At the revTPSS level, a sheet of MnBi2S4 (+1% biaxial strain in its plane) shows a net magnetization of 0.71 μB/atom.
According to DFT-PBE, Ru<sub>3</sub>Co<sub>2</sub>Ni in P-3m1, trigonal (constrained to the Fe<sub>3</sub>Co<sub>2</sub>Ni lattice) has a net magnetization of 0.47 μB/atom.
According to DFT-PBEsol, WMn in Cmmm, orthorhombic has a net magnetization of 0.67 μB/atom.
According to DFT-PBE, AgAlCr<sub>4</sub>S<sub>8</sub> in F-43m, cubic has a net magnetization of 0.86 μB/atom.